amorphous InGaZnO4 with a low mass density of 5.24 g cm⁻³, In atom (with a share of the trapped electrons; neighbours O at 2.08, 2.16 and 2.22 Å; nearest metal In at 2.86 Å; 2.65 Å from the defect) at interstitial H (charge -1; as a hydroxyl; nearest metals Zn at 2.4 Å, In at 2.6 Å, In at 3.0 Å, Ga at 3.2 Å and Ga at 3.2 Å) by r2SCAN ΔSCF (remark: not checked against measurements; a learned potential made the glass; metals trap two of the electrons, and in HSE06 such forms are almost never as stable as charge +1; includes a lasting rearrangement of the glass; without the cell's charged background, about 0.2 eV higher per unit of positive charge) → In 3d core-level binding energy shift relative to the In average in the defect-free film 0.20 eV